DFT results

formula	case	functional	remark	dTS(Ru-O), breaking bond [Å]	imaginary frequency of the transition state (magnitude, rigid slab) [cm-1]	net Bader charge on the adsorbate in the activated complex [e]	ZPE correction to the forward barrier [eV]
reaction Ru(CH3C(O)CHC(CH2)O)(acac)(CO)2* → Ru(acac)(CO)2* + CH3C(O)CHC(CH2)O* on Al/Ru-terminated RuAl(110)	acac: acetylacetonate	rev-vdW-DF2	the barrier may be far too high, as the path may not begin at the reactant's lowest pose	2.67	68	-2.18	-0.01